bare W(110) slab, dimethylbis(methylcyclopentadienyl)hafnium adsorbed on a full inhibitor layer of acetylacetone (enol) (bound by Hacac → C5H7O2* + ½ H2; 2.7 per nm²), less one molecule per cell,, lateral cell area 1.48 nm², under 10 Pa of gas / transition-state theory on rev-vdW-DF2//r2SCAN+rVV10 (remark: not checked against measurements; with estimated vibrations) / log10 of the equilibrium fractional coverage by the intact molecule at 250 °C, ignoring reactions -1.3
TiN(111) capped with a complete F layer in place of the next N layer, MoOCl4 adsorbed, lateral cell area 0.93 nm², under 10 Pa of gas / transition-state theory on rev-vdW-DF2//r2SCAN+rVV10 (remark: not checked against measurements; includes a rearrangement of the surface) / log10 of the equilibrium fractional coverage by the intact molecule at 250 °C, ignoring reactions -9.7
amorphous HfO2 with 6.7 OH/nm², (cyclopentadienyl)tris(dimethylamido)hafnium adsorbed on a full inhibitor layer of trimethoxy(phenyl)silane (bound by SiPh(OMe)3 + H* → SiC8H11O2* + CH4O; 2.5 per nm²), less one molecule per cell,, lateral cell area 1.19 nm², under 10 Pa of gas / transition-state theory on optB88-vdW//r2SCAN+rVV10 (remark: not checked against measurements; one patch of a glass that a learned potential made; the reference layer relaxed to a lower form; with estimated vibrations) / log10 of the equilibrium fractional coverage by the intact molecule at 250 °C, ignoring reactions -2.8
bare Cu(111) slab, TiBr4 adsorbed on a full inhibitor layer of butanethiol (bound by BuSH → C4H9S* + ½ H2; 6.1 per nm²), lateral cell area 1.48 nm², under 10 Pa of gas / transition-state theory on rev-vdW-DF2//r2SCAN+rVV10 (remark: not checked against measurements; with estimated vibrations) / log10 of the equilibrium fractional coverage by the intact molecule at 400 °C, ignoring reactions -10.0
methylated amorphous SiO2 (a model of SiOCH), with 2.8 Si-CH3 and 1.4 OH per nm², tricarbonyl(trimethylenemethane)ruthenium adsorbed on a full inhibitor layer of 1,3-diisopropylimidazol-2-ylidene (bound by IiPr + H* → C9H17N2*; 0.7 per nm²), 1.45 nm² cell, gas at 10 Pa / transition-state theory on ωB97M-V//r2SCAN+rVV10 (remark: not checked against measurements; one patch of a glass that a learned potential made; the slab may have a lower form; with estimated vibrations) / log10 of the equilibrium fractional coverage by the intact molecule at 250 °C, ignoring reactions -8.7
bare Ru(0001) slab, H2 adsorbed on a full inhibitor layer of 1,3-dimethylimidazol-2-ylidene (bound by IMe → C5H7N2* + ½ H2; 3.8 per nm²), lateral cell area 1.57 nm², under 10 Pa of gas / transition-state theory on rev-vdW-DF2//r2SCAN+rVV10 (remark: r2SCAN+rVV10 missed its lab check on layers' densities and losses) / log10 of the equilibrium fractional coverage by the intact molecule at 250 °C, ignoring reactions -7.4
β-Si3N4(0001) terminated with 6.0 Cl/nm² and 6.0 NH/nm², MoF6 adsorbed, lateral cell area 1.50 nm², under 10 Pa of gas / transition-state theory on r2SCAN+rVV10 (remark: not checked against measurements) / log10 of the equilibrium fractional coverage by the intact molecule at 250 °C, ignoring reactions -9.7
clean distorted cubic-phase TaN(100), H2O adsorbed on a full inhibitor layer of butylphosphonic acid (bound by BuPO3H2 → PC4H10O3* + ½ H2; 5.2 per nm²), lateral cell area 1.54 nm², under 10 Pa of gas / transition-state theory on r2SCAN+rVV10 (remark: this method missed its lab check on layers' densities and losses; the ideal slab's distortion is peculiar to this cell; the reference surface relaxed to a lower form) / log10 of the equilibrium fractional coverage by the intact molecule at 250 °C, ignoring reactions -7.8